{"formula": "Ba3 La1 O4", "sg": "Pmn2₁", "xc": "optPBE-vdW", "remark": "doubtful: it includes the strain energy of another functional's geometry", "formation energy from the elements [eV/atom]": -2.8}
{"formula": "TiSe2", "sg": "P63/mmc", "case": "sheet, 1 layer", "xc": "TM", "remark": "doubtful: it includes the strain energy of another functional's geometry", "formation energy from the elements [eV/atom]": -1.1}
{"formula": "Ag1 In1 S1 Te1", "sg": "I2₁2₁2₁", "xc": "PET-MAD-S 1.6 (machine-learned potential)", "formation energy from the elements [eV/atom]": -0.5}
{"formula": "Fr2NbBr6", "sg": "Fm-3m", "xc": "r2SCAN+SOC", "remark": "doubtful: it includes the strain energy of another functional's geometry", "formation energy from the elements [eV/atom]": -1.7}
{"formula": "ordered Sn₀.₈Ge₀.₂Se₂", "sg": "C2/m", "xc": "r2SCAN+D3(BJ)", "formation energy from the elements [eV/atom]": -0.4}
{"formula": "B2 Ru1", "sg": "Pmmn", "xc": "SevenNet-0 (machine-learned potential)", "formation energy from the elements [eV/atom]": -0.3}
{"formula": "C1 N5 Nb1 W5", "sg": "Pm", "xc": "r²SCAN", "formation energy from the elements [eV/atom]": -0.4}
{"formula": "C4 Ti1 V1 Zr2", "sg": "R3m", "xc": "r²SCAN", "formation energy from the elements [eV/atom]": -0.9}